Computed values

compound  symmetry  case  functional  remark  electron affinity [eV]  measured
ordered Sr0.5Ca0.5TiO3  I-42m  (100) facet, 8.1 Å thick layer  DFT (PBEsol)  -  3.72  -
beta-Si3N4  -  (0001) facet, 4.4 Å thick layer  r2SCAN meta-GGA  -  4.46  Si3N4 (amorphous): electron affinity = 2.1 eV
Be3MgO4  Cm  (010) facet, 5.7 Å thick layer  DFT (PBE)  -  1.96  -
SnSSe  P63mc  sheet, 2 layers  MS2  doubtful  5.48  -
ordered Mg0.8Zn0.2O  -  slab model of the (100) surface, ~9 Å slab cut parallel to {211} of the cubic parent structure, with Sn occupying the outermost Mg sites  HSE06@PBE  -  4.31  -
Janus PtSSe  P3m1  nanosheet, layer count 3  optB88-vdW  doubtful  5.73  -
orthorhombic tridymite (SiO2)  C2221  (110) facet, 13.0 Å thick layer  DFT (PBE)  -  4.87  SiO2 (phase not stated): electron affinity = 0.9 eV
ZrO2  P42/nmc  (100) facet, 7.2 Å thick layer  DFT (PBEsol)  -  2.47  ZrO2 (phase not stated): electron affinity = 2.4 eV